| Crystal | Space group | Case | Theory | Ionization potential (IP) [eV] |
|---|---|---|---|---|
| GaAl2P3 | P31m | (10-10) surface, 11.6 Å film | PBEsol | 5.67 |